First-principles data

When Ag2CuGeSe4 (I-4) is calculated with r2SCAN, the V/N is 24.0 A^3/atom. When TiSSe (I212121) (+2% uniaxial deformation along [010]) is calculated with r2SCAN, the V/N is 28.1 A^3/atom. When the Ti-Ir-Ru compound Ti2Ir3Ru3 (P-3m1) is calculated with HSE06, the V/N is 14.0 A^3/atom. When Ga2Al4N3P3 (Cm) (+1% isotropic strain within the (100) plane) is calculated with HSE06, the V/N is 15.2 A^3/atom. We ran vdW-DF3-opt1 on HfNi2Al5 (I4/mmm) (-4.5% biaxial strain in the (001) plane) and found that its V/N is 13.6 A^3/atom. We ran PBEsol on the Mn-Rh-Al compound MnRh2Al4 (P4/mmm) and found that its V/N is 14.3 A^3/atom. When CuInSbSe4 (Imma) is calculated with r²SCAN+D4, the V/N is 24.3 A^3/atom. We ran LDA on the Mn-Au-Ag compound MnAu5Ag2 (I4/mmm) and found that its V/N is 16.0 A^3/atom.